Compound; Space group; Theory; Remark; net magnetization [μB per atom]
NaMn5Al4Si5O20(AsO4); I-4c2; r2SCAN+U; the magnetic order is undecided; 0.12
C8 Hf2 In1 Sb1 Zr7; No. 160; r2SCAN; -; 0.00
Al2 Ba1 Cu11; No. 72; r2SCAN; -; 0.00
orthorhombic MgSiN₂; No. 33; r2SCAN; -; 0.00
Bi3 Pd4 Pt1 Sb1; No. 194; r2SCAN+rVV10; -; 0.00
Ga1 In1 S2; No. 31; r2SCAN; -; 0.00
Bi1 I3 O9; No. 14; r2SCAN; -; 0.00
Mg3 Te4 Zn1; No. 121; HSE06; -; 0.00
Ti₁₄SnV₈CH₃Se₄₂; No. 146; r2SCAN+rVV10; the magnetic order is undecided; 0.09
Hf3Ti12WO32; P1; HSE06; -; 0.00
Cu3 Ni1 Ti3 W2; No. 63; r2SCAN; -; 0.00
As4 Hg1 Si2 Zn1; No. 82; r2SCAN; -; 0.00
Fe1 Li1 O2; No. 62; HSE06; -; 0.00
BaZr(BO3)2; R-3; HSE06; -; 0.00
In13 Na1 Ni6; No. 119; r2SCAN; -; 0.00
La1 N2 Zr1; No. 166; r2SCAN; -; 0.00
Ta1 Te2; No. 167; optB86b-vdW; -; 0.00
Mn1 O8 Sn2 Sr2; No. 12; r2SCAN+U; -; 0.00
Fe1 Ni1 Ru7 Te8 Zr8; No. 216; r2SCAN+rVV10; -; 0.00
B1 Bi1 Hf5 O24 Si5; No. 44; r2SCAN+rVV10; -; 0.00
Hg4 Rb7 Te4 Tl1; No. 215; r2SCAN+rVV10; -; 0.00
H2 O6 Sc2 Se1 Y2; No. 166; vdW-DF-cx; -; 0.00
N3 Na2 Re1; No. 36; r2SCAN; -; 0.00
Cl4 F2 N3 Nb4 Ti2; No. 12; r2SCAN+D4; -; 0.00